First-principles data

At the GGA-PBE level, a free-standing 2D crystal of NbS2 (biaxial in-plane strain ε = +6%) shows a work function of 6.37 eV.

According to HSE, a sheet of MoSSe (on the lattice of ZrSSe) (remark: doubtful: this k-mesh is coarse for a metal) has a work function of 5.92 eV.

At the GGA-PBEsol level, a free-standing 2D crystal of In2Te3 (biaxial in-plane strain ε = +2%) shows a work function of 5.49 eV.

At the GGA-PBE level, a free-standing 2D crystal of ScCuAsCl (remark: doubtful) shows a work function of 3.69 eV.